Simulation summary

formula & symmetry & system & method & remark & surface energy σ [J m-2] \\
\hline
AlAsO4 & Cmmm & (100) surface, 15.0 Å film & DFT-LDA & doubtful: it includes the strain energy of another functional's geometry & 2.59 \\
Hf$_{2}$Si$_{2}$W(100) & P4/mbm & 13.2 Å thick film & MS-PBEl & doubtful: it includes the strain energy of another functional's geometry & 2.65 \\
ordered Cd$_{0.4}$Hg$_{0.6}$S$_{0.2}$Te$_{0.8}$(010) & Cm & 9.0 Å thick film & r2SCAN meta-GGA & - & 0.18 \\
BCa$_{2}$FN$_{2}$(001) & Pnma & 14.9 Å thick film & r2SCAN meta-GGA & - & 0.94 \\
Br$_{6}$Cs$_{2}$IrLi(11$\bar{2}$0) & P$\bar{3}$m1 & 14.9 Å thick film & HSE06 hybrid DFT & - & 0.14 \\
Hf4InSn & P4/mcc & (101) surface, 4.3 Å film & HSEsol & doubtful: it includes the strain energy of another functional's geometry & 1.74 \\
Y6RuSb2 & P-62m & (10-10) surface, 21.1 Å film & DFT (PBEsol) & - & 0.96 \\
InTeS2 & R-3m & (10-10) surface, 6.5 Å film & DFT-LDA & doubtful: it includes the strain energy of another functional's geometry & 0.57 \\
Hg2Zn3Se4Te & R3m & (010) surface, 4.2 Å film & DFT (PBEsol) & - & 0.22 \\
InZr$_{5}$(100) & Cmmm & 8.8 Å thick film & MACE-MPA-0 (machine-learned potential) & - & 1.45 \\
Rh5Ni4 & I4/mmm & (101) surface, 13.2 Å film & r²SCAN+rVV10 & doubtful: it includes the strain energy of another functional's geometry & 2.78 \\
CGe$_{4}$Si$_{5}$(010) & Cm & 7.5 Å thick film & r2SCAN meta-GGA & doubtful: it includes the strain energy of another functional's geometry & 1.27 \\